Calculated properties

Q: What does r²SCAN give for cadmium metatantalate [No. 12]?
A: The lattice constant a is 9.972 Å, the b-axis length is 3.792 Å, the cell length c is 7.053 Å, the density is 7.889 g/cm3, the ⟨d$_{NN}$⟩ is 1.912 Å and the β angle of the conventional unit cell is 115.8 deg.

Task: estimate the PET-OMat-S (machine-learned potential) result for NbAuAl$_2$ [No. 123] (+2% biaxial strain in the (100) plane).
Answer: strain energy 6.414 meV/atom and ⟨σ$_∥$⟩ (tension positive) 2.846 GPa

Task: estimate the GGA-PBEsol result for BaAg$_2$HfSe$_3$S [No. 1].
Answer: formation enthalpy -1.02 eV/atom

Q: What does HSEsol give for CoBiSe [No. 31] (remark: without LO-TO splitting)?
A: The highest-frequency Γ mode without LO–TO splitting is 291 cm-1.